compound & case & theory & remark & relative enthalpy at 298 K (vs. separated reactants) [kJ/mol] \\
\hline
intermediate of the gas-phase silylation Rh(hfac)(CO)2 + SiHCl3 → Rh(SiCl3)(CO)2 + Hhfac & singlet, whose only reacting bonds are the old Rh-O and the new Rh-Si; Hhfac: hexafluoroacetylacetone (enol), hfac: hexafluoroacetylacetonate & PBE0-D3(BJ)//ωB97X-D3(BJ) & not checked against measurements & -4.0 \\
pre-reaction complex of the gas-phase protolysis MoO₂(OH)Br + H₂O → MoO₂(OH)₂ + HBr & singlet state & ωB97M-V//ωB97X-D3(BJ) & not checked against measurements & -38.7 \\
pre-reaction complex of the gas-phase protolysis Si(CH₃)₄ + HI → SiI(CH₃)₃ + CH₄ & singlet state & r2SCAN-D4//ωB97X-D3(BJ) & not checked against measurements & -0.5 \\
post-reactive complex in the gas-phase reaction of SiF₃OCH₃ with CH₃OH to give SiF₂(OCH₃)₂ and HF & singlet state & PBE0-D3(BJ)//ωB97X-D3(BJ) & not checked against measurements & -1.1 \\
reactant-complex minimum on the gas-phase potential energy surface for the oxidative addition Mo(C₆H₆)(CO)₂ + HCl → MoH(C₆H₆)Cl(CO)₂ & singlet state & PBE0-D3(BJ)//ωB97X-D3(BJ) & not checked against measurements & -59.3 \\
the product complex of the gas-phase ligand exchange Nb((CH3)3CN)(N(CH3)2)3 + Si2H6 → NbH((CH3)3CN)(N(CH3)2)2 + CH3N(CH3)SiH2SiH3 & singlet & r2SCAN-D4//ωB97X-D3(BJ) & not checked against measurements & 4.0 \\
pre-reaction complex of the gas-phase protolysis Al(CH₃)₂Cl + CH₃CH₂OH → Al(CH₃CH₂O)(CH₃)₂ + HCl & singlet state & PW6B95-D3(BJ)//ωB97X-D3(BJ) & not checked against measurements & -97.1 \\
the reactant complex of the gas-phase ligand exchange RhF6 + Ga(CH3)3 → Rh(CH3)F5 + Ga(CH3)2F & quartet & PW6B95-D3(BJ)//ωB97X-D3(BJ) & not checked against measurements & -309.4 \\
product complex of the gas-phase protolysis ScCp2Cl + HI → ScCpClI + CpH & singlet state & PBE0-D3(BJ)//ωB97X-D3(BJ) & not checked against measurements & -66.4 \\
entrance-channel complex of the gas-phase Sn(C₂H₅)₂(CH₃)₂ + Zn(C₂H₅)₂ → Sn(C₂H₅)₃(CH₃) + Zn(C₂H₅)(CH₃) exchange reaction & singlet state & r2SCAN-D4//ωB97X-D3(BJ) & not checked against measurements & -15.1 \\
pre-reactive complex of the abstraction Ga(CH₃)₃ + F → Ga(CH₂)(CH₃)₂ + HF in the gas phase & S = 1/2 & PW6B95-D3(BJ)//ωB97X-D3(BJ) & not checked against measurements & -274.3 \\
pre-reaction complex of the gas-phase protolysis Ti(NH₂)₃Cl + NH₃ → Ti(NH₂)₄ + HCl & singlet state & PW6B95-D3(BJ)//ωB97X-D3(BJ) & not checked against measurements & -36.3 \\
reactant complex of the gas-phase reaction Ru(cyclo[CHCHCHCHN])(EtCp) + SiH(OSiH3)3 → RuH(cyclo[CHCHCHCHN]) + Si(OSiH3)3(cyclo[C(CH2CH3)CHCHCHCH]) & singlet; second reactant: a molecular model of a hydride; surface modeled: silica & r2SCAN-D4//ωB97X-D3(BJ) & not checked against measurements & -32.1 \\
the reactant complex of the gas-phase reaction MoCp2 + SiH(OSiH3)3 → MoH(Si(OSiH3)3)Cp2 & triplet; second reactant: a molecular model of a hydride; surface modeled: silica & PBE0-D3(BJ)//ωB97X-D3(BJ) & not checked against measurements & -25.2 \\
the reactant complex of the gas-phase protolysis RuOF4 + (CH3)2NNH2 → RuO(CH3N(CH3)NH)F3 + HF & singlet & r2SCAN-D4//ωB97X-D3(BJ) & not checked against measurements & -140.1 \\
product adduct in the gas-phase ligand-exchange reaction of InF₃ with BBr₃ to give InBrF₂ and BBr₂F & singlet state & r2SCAN-D4//ωB97X-D3(BJ) & not checked against measurements & -224.6 \\